[one-shot HSE06 on r²SCAN+rVV10 orbitals and geometries] unsupported 5-cation-layer (111) slab cleaved from ferroelectric o-ZrO2 (Pca21), top and bottom surfaces each with 1 adsorbed NH3 per 46 Å² cell, polar direction c (remark: not checked against measurements; sensitive to the arrangement of H; the k-mesh can miss a band edge): electron affinity of the P+ face measured from the bulk EC = 0.48 eV, bulk-referenced electron affinity (negative polarization face) = 1.89 eV
[HSE06] one added water molecule (whole or as two hydroxyls) in amorphous In-Ga oxide (In:Ga = 1:1), at a site beside a void where it rests at charge 0 as two hydroxyls, with O bonded to Ga at 1.86 Å, In at 2.14 Å, and O bonded to Ga at 2.01 Å, In at 2.41 Å, In at 2.60 Å, Fermi level at the conduction band minimum, against water vapour (remark: a learned potential made the glass; not checked against measurements, and a related check on crystals missed; without dispersion; one site in one model): ΔEf (charge 0) = -0.40 eV
[PBE0-D3(BJ)//ωB97X-D3(BJ)] pre-reactive complex in the gas-phase reaction of MoO2Br2 with Si(OCH3)(OSiH3)3 to give MoO(OSi(OSiH3)3)(CH3O)Br2, singlet; second reactant: a molecular model of a methoxy group; surface modeled: silica (remark: not checked against measurements): relative enthalpy at 298 K (vs. separated reactants) = -44.0 kJ/mol
[rev-vdW-DF2] SiFI3 on Si-terminated tetragonal MoSi2(112) (remark: this method missed its lab check on binding energies; an adsorbate has partly split): adsorption free energy in the harmonic approximation at 200 °C and 10 Pa = -0.61 eV, adsorption free energy in the harmonic approximation at 300 °C and 10 Pa = -0.36 eV, adsorption free energy in the harmonic approximation at 400 °C and 10 Pa = -0.12 eV
[RPBE//rev-vdW-DF2] BF2 adsorbed on Rh(211) (remark: the same calculation in rev-vdW-DF2 missed its lab check): formation energy (gas-phase references: HF, BH3, H2) = -2.93 eV
[PBE0-D3(BJ)] gaseous Fe(CO)4(PMe3): molecular dipole moment = 5.44 D, energy of the highest occupied molecular orbital = -6.43 eV, computed H-L gap = 5.93 eV, zero-point vibrational correction = 394.7 kJ/mol, absolute entropy at 298 K (standard state) = 521 J/(mol K), harmonic wavenumber of the strongest infrared band = 2044 1/cm
[HSE06-D3(BJ)//r²SCAN+rVV10] Si(100)-2×1 with the dangling bond of every dimer atom saturated by one H, etch step (*Si)2(*SiH)SiH + HCl(g) → (*Si)(*SiH)SiHCl + *SiH (HCl breaking the Si-Si back bond; biaxially strained by +2%), 1.23 nm² supercell (remark: not checked against measurements): energy of adsorption before reaction (negative = favourable) = -0.24 eV, ΔE_rxn from isolated reactants to product = -0.29 eV
[r²SCAN-D4//ωB97X-D3(BJ)] gaseous WO(NMe2), name: (dimethylamido)oxotungsten (remark: not checked against measurements): IE_v = 7.55 eV, vertical electron affinity = 0.83 eV
[a collision-limit estimate on ωB97M-V//PBE0-D3(BJ)] gas-phase reaction [GaMe2(NEt2)]2 → 2 GaMe2(NEt2) (remark: not checked against measurements): log10(k∞,max/s⁻¹) at 200 °C = 0.7, log10(k∞,max/s⁻¹) at 300 °C = 4.1, log10(k∞,max/s⁻¹) at 400 °C = 6.4
[r²SCAN+rVV10//rev-vdW-DF2] Os(C5H5)2 in solid form, molecular crystal, space group Pnma, 4 formula units per primitive cell, hypothetical packing copied from the Ru analogue (remark: the same calculation in rev-vdW-DF2 missed its lab check on differences between like compounds; melting and decomposition are ignored): log10 of the vapor pressure in Pa at 25 °C = -2.0, log10 of the vapor pressure in Pa at 50 °C = -0.7, log10 of the vapor pressure in Pa at 100 °C = 1.3, log10 of the vapor pressure in Pa at 150 °C = 2.8, equilibrium sublimation temperature at p = 1 Torr = 398 K
[r2SCAN] S at the Σ7 (21-30)[0001] symmetric tilt grain boundary in hcp Ru, substituting on the most compressed Ru site, one solute atom per 0.61 nm² (remark: this method missed its lab check): solute segregation energy, referenced to a substitutional site in bulk Ru (negative values favour segregation) = -2.39 eV
[rev-vdW-DF2] CH2C(O)O(a) → CHC(O)O(a) + H(a) on the Ir(211) facet: breaking C-H bond distance at the TS = 1.50 Å, ν‡ (magnitude of the imaginary frequency, fixed slab) = 727 1/cm, q_ads(TS), net Bader charge = -0.65 e, ΔE_ZPE‡ for the forward reaction = -0.16 eV
[r²SCAN+rVV10] N-covered Cu(110) at a coverage of 16.7 N atoms/nm², starting from the clean surface, surface unit cell of 0.72 nm² (remark: a rebuilt layer, which a real surface needn't reach; the slab may be too thin): pre-modification mean Bader charge, lifted surface Cu bonded to 2 added N = 0.00 e, average Bader charge after modification on lifted surface Cu bonded to 2 added N = 0.57 e, mean interatomic distance r(Cu–Cu) in the intact back bonds before the surface is modified, for a lifted surface Cu that goes on to bind 2 added N = 2.504 Å, mean length after the modification step of the back bonds to copper that remain intact, at a lifted surface copper atom bonded to 2 of the added nitrogen atoms = 2.631 Å
[B2GP-PLYP-D3(BJ)//ωB97X-D3(BJ)] the gas-phase ion-pair formation e⁻ + GeH(NH2)2 → Ge(NH2)2⁺ + H⁻ + e⁻ (remark: not checked against measurements): thermochemical threshold at 0 K = 9.25 eV
[PBEsol on r²SCAN geometries] Si2Ti (Fddd), Al dissolved, chemical potentials bounded by the elemental phases or spontaneous vacancy formation, competing compounds not considered (remark: the same calculation in r2SCAN missed its lab check): activation energy for Si-vacancy-mediated diffusion at equilibrium under Ti-rich conditions, referenced to the most stable site = 2.62 eV, Si-rich equilibrium activation enthalpy of diffusion via V_Si, with its most stable site as the zero of energy = 3.63 eV
[r²SCAN+rVV10] SiHMe3 adsorbed on β-Si3N4(0001) with 6.0 OH and 6.0 NH per nm², coverage 0.67 per nm², intact (remark: the surface is metastable, as it has a lower form): net charge of the adsorbed species by Bader partitioning = 0.03 e, vacuum level shift upon adsorption = -0.26 eV